Simulation summary

According to r2SCAN meta-GGA, an Ar interstitial defect in La2NiGa intermetallic in P21/m, #11 has a single-atom argon binding energy in the host of -2.96 eV, a volume occupied by a single inserted Ar atom of 30.1 Å³ and a ΔM_tot of the cell on adding one Ar atom of 0.00 μ_B.
According to r2SCAN meta-GGA, an Ar interstitial defect in W7Mo intermetallic in Im-3m, #229 has a single-atom argon binding energy in the host of -14.65 eV, a volume occupied by a single inserted Ar atom of 20.9 Å³ and a ΔM_tot of the cell on adding one Ar atom of 0.00 μ_B.